Computed values

Within GAM, Ba2Cu4Zn5(001) (C2/m, #12) (film thickness 12.4 Å) is found to have an E_vac − E_F of 3.02 eV.
Cadmium on the aluminum site in Pd2CuAl4 (P4/mmm, #123) (substituted fraction x = 1/16) was studied in BEEF-vdW, where its density of states N(E) averaged over approximately E_F ± 0.4 eV equals 0.308 states/eV per atom.
A neutral vacancy on the oxygen sublattice (site 3 of 3) in Ti4CO5 (P-1, #2) (calculated in a cell of 30 atoms) was studied in SOGGA11, where its density of states N(E) averaged over approximately E_F ± 0.4 eV equals 0.390 states/eV per atom.
CaF2(311) (Fm-3m, #225) (film thickness 11.5 Å) was studied in DFT-LDA, where its E_vac − E_VBM equals 7.64 eV. Experimentally, CaF2 (Fm-3m) has an ionisation energy of 11.96 eV (printed as work function, counted from valence band top).